Computed values

r²SCAN run on Rb2WClI2Br3 (Fmm2) (remark: doubtful: the cell and its end members may not have kept one structure) finished: mixing energy relative to Rb2WClBr5 and Rb2WClI5 in the I4mm structure = 3.602 meV/atom